Simulation summary

At the N12 level, Al substituting for Zn (site 1 of 8) in Zn2STe (P3m1) (1 in 24) shows a calculated width of the largest electronic gap close to E_F of 0.438 eV and a calculated energy separation between the highest filled and lowest empty states of 0.000 eV. Experiment gives undoped ZnS0.5Te0.5 (alloy) a band gap of 2.36 eV.

At the B3LYP level, a vanadium-on-Sn substitution in tetragonal Zn2SnSe4 (I-4, No. 82) (sublattice concentration 1/5) shows a calculated width of the largest electronic gap close to E_F of 1.926 eV, a calculated energy separation between the highest filled and lowest empty states of 1.926 eV, a M_tot per cell of 1 μ_B and a maximum site-projected spin moment of 1.098 μ_B.

At the r²SCAN level, SrTa4O11 (P6322) shows a calculated width of the largest electronic gap close to E_F of 4.056 eV and a calculated energy separation between the highest filled and lowest empty states of 4.056 eV.

At the DD-PBE0 level, Na substituting for Sr (site 1 of 2) in RaSr3S4 (Cmmm) (1 in 12) (remark: doubtful: the moment doesn't fit the electron count, so bands are partly filled on this k-mesh) shows a calculated width of the largest electronic gap close to E_F of 3.373 eV, a calculated energy separation between the highest filled and lowest empty states of 0.000 eV, a M_tot per cell of 0.750 μ_B and a maximum site-projected spin moment of 0.131 μ_B.

According to vdW-DF3-opt1, Y3ScO6 (R-3) has a calculated width of the largest electronic gap close to E_F of 4.573 eV and a calculated energy separation between the highest filled and lowest empty states of 4.573 eV.

According to MS-PBEl, triclinic ScAu3O6 (P-1, No. 2) has a calculated width of the largest electronic gap close to E_F of 1.276 eV and a calculated energy separation between the highest filled and lowest empty states of 1.276 eV.

At the HSE06+D3(BJ) level, a Bi-on-Se substitution (site 3 of 4) in triclinic AuPSe4 (P-1, No. 2) (sublattice concentration 1/24) shows a calculated width of the largest electronic gap close to E_F of 0.830 eV and a calculated energy separation between the highest filled and lowest empty states of 0.000 eV.

According to vdW-DF3-opt2, monoclinic CsIn5S8 (C2/m, No. 12) has a calculated width of the largest electronic gap close to E_F of 1.278 eV and a calculated energy separation between the highest filled and lowest empty states of 1.278 eV.